## Zr3Tc2In in #123
r2SCAN results
e-ph-limited resistivity at 300 K, minimised over current direction: 17.72 μΩ-cm

## HfTi2C3 in #71
r2SCAN, from the optical spectrum results
plasma frequency ωp of the free electrons: 3.68 eV

## KAlTiO4 in #159
r2SCAN with the gap of HSE06, with independent particles results
maximum principal long-wavelength index of refraction: 1.67
oscillator energy in the single-oscillator model of refractive index dispersion: 10.1 eV

## Ag2BeSiTe4 in #82
r2SCANh results
remark: without LO-TO splitting
top zone-centre optical mode: 432 cm⁻¹